DFT results

Crystal, System, Functional, Remark, Stable charge across the gap of Si0.75Ge0.25 [e]
Ge on Si's site near the interface of SiO2 on Si0.75Ge0.25(110) strained to Si, "0.6 Å into the amorphous SiO2 from interface 1, at a site bonded to 4 O", HISS, one site in one model; shallow levels aren't counted, 0.00